r2SCAN predicts that diffusion of interstitial hafnium in Ta5N6 (P6_3/mcm, hexagonal) (remark: not checked against measurements; the ideal crystal is unstable in this method) has an energy of the true interstitial above the lowest form, where it takes a host atom's site of 0.38 eV.